LaAgSe2 [P21/c] was studied in r²SCAN+rVV10, where its density-of-states mass of conduction electrons equals 0.39 m0, its effective density of states in the conduction band at room temperature equals 6.2e+18 per cm³, its splitting between the lowest and second-lowest conduction bands equals 0.84 eV, its hole effective mass mh* equals 0.45 m0, its mh* (DOS) equals 0.62 m0 and its valence-band effective DOS at room temperature equals 1.2e+19 per cm³. Within r²SCAN+rVV10, C17H10FN3O2 [P-1] is found to have a density-of-states mass of conduction electrons of 8.0 m0, an effective density of states in the conduction band at room temperature of 5.6e+20 per cm³, a splitting between the lowest and second-lowest conduction bands of 0.05 eV, a mh* (DOS) of 14 m0, a valence-band effective DOS at room temperature of 1.4e+21 per cm³ and an energy separation ΔE to the next valence band of 0.03 eV.